a-In–Ga–Zn–O with cation ratio In:Ga:Zn = 2:1:2, In atom (bonded to 6 O at 2.07 to 2.51 Å), defect-free, quenched sample 2 by r²SCAN with semicore states (remark: such values missed their lab check, which had only other elements; a learned potential made the glass) -> QCC C_Q for In-115 -321 MHz
the gas-phase dissociative ionization e⁻ + Ru(Me-amd)(CO)2 → Ru(Me-amd)(CO)⁺ + CO + 2 e⁻, Me-amd: N,N'-dimethylacetamidinato by B2GP-PLYP-D3(BJ)//ωB97X-D3(BJ) (remark: not checked against measurements) -> thermochemical threshold E_th(0 K) 9.05 eV
aqueous cleavage of the Si-N bond of Si(OSi(OH)3)(OH)2-NHSiH3 (a cluster model of nitride with silica on it) by water (helped by H3PO4), 3 further explicit waters, etchant at 1 mol/L, associative path by ωB97M-V/SMD//B3LYP-D4 (remark: this method missed its lab check; ωB97M-V's Si-N barriers are far below those from measured etch rates) -> activation free energy at 25 °C (largest rise from the reactants or any earlier minimum) 39.1 kJ/mol, log10 of the Eyring rate constant per bond (s⁻¹) at 25 °C and 1 M etchant 5.9, log10 of the dilute-limit bimolecular TST rate constant per bond in M⁻¹ s⁻¹ at 25 °C 5.9
Si-H bond cleavage in SiH(SiH3)2-H (Si cluster model) by aqueous NH3, 3 further explicit waters, etchant at 1 mol/L, an alternative to the lowest path found, direct path with no adduct by PBE0-D3(BJ)/SMD//B3LYP-D4 (remark: this method missed its lab check) -> activation free energy at 25 °C (largest rise from the reactants or any earlier minimum) 151.7 kJ/mol
Si(001)-2×1 with all other surface sites capped by H, band of the symmetric B-Cl stretch of Cl bonded to B (mixed with the motion of the slab's own bonds; Si-B stretch of B bonded to two Cl and Si; one mode per cell) at the reacting site after the step BCl3(g) → BCl2* + Cl* (at the two atoms of one dimer (bare Si and bare Si)), 2.4 nm² cell by r²SCAN+rVV10 (remark: not checked against measurements; this method's intensities are noisy on Si and Ge, and weak ones by twofold or more; the product may have lower forms) -> out-of-plane IR intensity per cell 1.4 km/mol
low-k organosilicate glass (SiCOH) with a 2:3 CH3:Si ratio (Si27C18O45H54 supercell), one HF molecule, at one cell's lowest site, centred 2.12 Å from the nearest atom of the undisturbed glass, closest contact H to O 1.59 Å by PBE0-D3(BJ) on r²SCAN+rVV10 geometries (remark: not checked against measurements; the glass is a bond-switching model) -> binding energy of the dissolved species in the host (free gas as zero, negative if bound) -0.44 eV
cubic AlP, sulfur on the phosphorus site, charge +1, no free-carrier scattering, 1e20 defects/cm³ by HSE06 (partly with r²SCAN force constants) + T-matrix and Boltzmann transport (remark: the same calculation in r2SCAN missed its lab check on dopants that give free carriers; the defect's scattering is probably a little low) -> κ_ph at 300 K for a 20 nm phonon-boundary scattering length 13.4 W m-1 K-1, κ_ph at 300 K for a 100 nm phonon-boundary scattering length 33.9 W m-1 K-1, κ_ph at 300 K for a 1000 nm phonon-boundary scattering length 68.6 W m-1 K-1
Na adatom on free-standing monolayer 2H-MoSe2 by HSE06 (remark: such sites, shapes and spins missed their lab check) -> μ_spin, net, at charge +1 0.0 μB, Na–Se bond length to the nearest neighbor (q = +1) 2.94 Å, z(Na) − z(outer atomic plane), charge state q = +1 2.23 Å, q_Bader(Na), charge state +1 0.91 e, μ_spin, net, at charge 0 1 μB, Na–Se bond length to the nearest neighbor (q = 0) 2.88 Å
a-In–Ga–Zn–O with cation ratio In:Ga:Zn = 1:3:6, Zn atom (bonded to 4 O; 2.89 Å from the defect) at an O vacancy holding one H (charge -1; as H on metal; the missing O was bonded to 1 Ga and 3 Zn; nearest metals Zn at 1.4 Å, Zn at 1.4 Å, Zn at 1.6 Å, Zn at 3.4 Å and Zn at 3.4 Å) by r2SCAN (remark: not checked against measurements; a learned potential made the glass; metals trap two of the electrons, and in HSE06 such forms are almost never as stable as charge +1; without the cell's charged background, about 0.2 eV higher per unit of positive charge; with the core hole its sign may differ) -> Zn 1s BE shift (initial state only) vs. mean Zn BE of the defect-free film 0.09 eV, Zn 1s BE shift (initial state only, same atom, defective minus pristine) -0.07 eV
intermediate in the aqueous cleavage of the Ge-H bond of Ge(SiH3)F2-H (a cluster model of SiGe) by HF, 3 further explicit waters, etchant at 1 mol/L, associative path; at this point: adduct by B3LYP-D4/C-PCM -> Ge-H bond distance (bond to the leaving group) 1.530 Å
aqueous oxidation of the Si-H bond of Si(OSiH3)2(SiH3)-H (a cluster model of silicon's native oxide) by HO2⁻, 3 further explicit waters, etchant at 1 mol/L, multistep oxidation by PBE0-D3(BJ)/SMD//B3LYP-D4 (remark: this method missed its lab check) -> activation free energy at 25 °C (largest rise from the reactants or any earlier minimum) 40.4 kJ/mol, log10 of the Eyring rate constant per bond (s⁻¹) at 25 °C and 1 M etchant 5.7
Ir3Si in I4/mcm, r2SCAN structure by HSE06 -> product of bulk resistivity and electron mean free path for current along a, with constant mean free path 17.7 ×10⁻¹⁶ Ω m², resistivity–mean free path product for transport along c, constant-λ approximation 19.4 ×10⁻¹⁶ Ω m², resistivity scaling figure of merit ρλ (constant-λ approximation, from orientation-averaged σ) 18.3 ×10⁻¹⁶ Ω m²
α-quartz SiO2(0001) with 9.7 F per nm², recoil ejection of F from the surface, kick along the outward normal to the F atom, which has 1 F-Si bond to the surface and is outermost, 1.44 nm² cell at 0 K, one trajectory after a recoil of 8.681 eV by r²SCAN molecular dynamics -> normal kinetic energy of the F atom at 5.97 fs 6.77 eV, normal kinetic energy of the F atom at 13.07 fs 4.28 eV, normal kinetic energy of the F atom at 22.09 fs 2.43 eV, normal kinetic energy of the F atom at 33.62 fs 1.46 eV, normal kinetic energy of the F atom at 47.55 fs 1.02 eV, normal kinetic energy of the F atom at 63.38 fs 0.80 eV
SiHCl(a) → SiH(a) + Cl(a) on the Cu(111) facet by r²SCAN+rVV10//rev-vdW-DF2 (remark: not checked against measurements) -> ΔE_r (each adsorbed species calculated separately) -0.31 eV
Al2Y in Fd-3m, Al on Y's site by r²SCAN + dilute-defect thermodynamics (remark: not checked against measurements) -> effective E_f of the defect in stoichiometric material at low T 1.93 eV
(111)-oriented CoSi2 with a bare surface ending in the atomic planes Si, Co, Si, surface Si atom (bonded to 3 Co and 3 Si, and to Cl of the adsorbate; level with the adsorbate-free surface's top heavy atom) beside reacted SiHCl3 (split into Cl2Si (on Co and Si), H (on Si) and Cl (on Co and Si)), coverage 0.91 per nm² by r²SCAN ΔSCF on r²SCAN+rVV10 geometries (remark: its lab check passed, but had no case like this; other products may be lower) -> Si 2p3/2 core-level binding energy relative to E_F (calibrated against one experimental peak) 99.65 eV, XPS chemical shift of Si 2p3/2 from the substrate component 0.26 eV, initial-state Si 2p3/2 chemical shift referenced to the substrate signal 0.34 eV, final-state relaxation term in BE(Si 2p3/2) − BE(substrate Si 2p3/2) -0.08 eV
amorphous Ga-Zn oxide (Ga:Zn = 5:1), O atom (bonded to 3 Ga; 2.55 Å from the defect) at interstitial H (charge -1; as H on metal; nearest metals Ga at 1.6 Å, Ga at 2.5 Å, Ga at 2.8 Å, Ga at 3.0 Å and Ga at 3.3 Å) by r2SCAN (remark: such values missed their lab check; a learned potential made the glass; usually not the lowest form at this charge) -> oxygen-17 quadrupolar coupling C_Q 4.86 MHz, electric-field-gradient (EFG) asymmetry η 0.65
Wulff-shaped particle of tetragonal (P42/nmc) Hf0.5Zr0.5O2, bare, from bulk and surface energies alone by one-shot HSE06 on r²SCAN+rVV10 orbitals and geometries (remark: the same calculation in r2SCAN+rVV10 missed its lab check; rough under about 2 nm) -> equivalent sphere diameter below which it is more stable than the monoclinic (P21/c) phase (at that phase's density) 0.82 nm
V_O with added H near the a-SiO2/a-InGaZnO4 interface (model 2), 1.8 Å into the amorphous SiO2 from interface 2 by HSE06 (remark: one site in one model; the passivant doesn't stay bonded at the defect; its depth differs with its charge; not checked against measurements) -> binding energy (positive if bound) relative to interstitial H 5.0 Å into the amorphous SiO2, Fermi level at the VBM of amorphous InGaZnO4 0.26 eV, E_b(H) referenced to H interstitial 5.0 Å inside a-SiO2, bound > 0, E_F = midgap of a-InGaZnO4 0.26 eV
Ir in Fm-3m, N-O pair, with N interstitial and O substituting off-center for Ir,, 108-site supercell, 3.11 Å apart, sharing no host neighbours, N beside 4 Ir, O beside 3 Ir by RPBE on rescaled r²SCAN geometries (remark: not checked against measurements; may include binding to the vacancy beside O; the interaction reaches far, so further shells and periodic images may matter) -> binding energy (positive for attraction) 0.349 eV
reaction Rh(EtCp)(cod)* → Rh(cod)* + (EtCp)* on Rh(211), cod: 1,5-cyclooctadiene by harmonic transition-state theory on r²SCAN+rVV10//rev-vdW-DF2 (remark: the same calculation in rev-vdW-DF2 missed its lab check on barriers; the barrier may be far too high, as the path may not begin at the reactant's lowest pose; the slab's lower magnetic state isn't used) -> log10 k_fwd (s⁻¹) at 200 °C 8.2, log10 k_fwd (s⁻¹) at 300 °C 9.1, log10 k_fwd (s⁻¹) at 400 °C 9.7, log10(k_rev/s⁻¹) at 300 °C, per site at unit coverages -6.6, common logarithm of the reaction probability per molecule striking the surface from the gas at 300 °C 0.0
wurtzite AlN in P6_3mc, oxygen–oxygen complex (O_N–O_N), charge -2, atom: Al with 1 O at 1.72 Å, 2 N at 1.90 to 1.91 Å and 1 Al at 2.53 Å, 1.7 Å from the defect by r²SCAN ΔSCF (remark: such values missed their lab check, which had only other elements) -> ΔE_B(Al 2p) relative to the perfect crystal -2.38 eV, initial-state component of the aluminum 2p XPS chemical shift, referenced to the defect-free host -1.98 eV, final-state contribution to the Al 2p core-level shift relative to the perfect crystal -0.40 eV
a-HfO2 slab with 6.7 surface OH per nm², reaction O-H* + HfI4 → O-HfI3* + HI at a full inhibitor layer of butanethiol (bound by BuSH + OH* → C4H9S* + H2O; 3.3 per nm²), 1.19 nm² cell, gas at 10 Pa by transition-state theory on optB88-vdW//r²SCAN+rVV10 (remark: not checked against measurements; one patch of a glass that a learned potential made; with estimated vibrations) -> common logarithm of the net per-site reaction rate in s⁻¹ at 150 °C, competition from other reactions ignored -3.4, common logarithm of the net per-site reaction rate in s⁻¹ at 250 °C, competition from other reactions ignored -2.9, common logarithm of the net per-site reaction rate in s⁻¹ at 350 °C, competition from other reactions ignored -2.7
amorphous ternary oxide containing indium and gallium in a mole ratio of 1 to 2, O atom (bonded to 1 In and 2 Ga; 3.66 Å from the defect) at an O vacancy holding one H (charge +1; as H on metal; the missing O was bonded to 1 In and 3 Ga; nearest metals Ga at 2.1 Å, Ga at 2.1 Å, In at 2.2 Å, Ga at 2.4 Å and Ga at 3.2 Å) by r2SCAN (remark: not checked against measurements; a learned potential made the glass; without the cell's charged background, about 0.2 eV higher per unit of positive charge; with the core hole its sign may differ) -> O 1s BE shift (initial state only) vs. mean O BE of the defect-free film -0.48 eV, O 1s BE shift (initial state only, same atom, defective minus pristine) 0.06 eV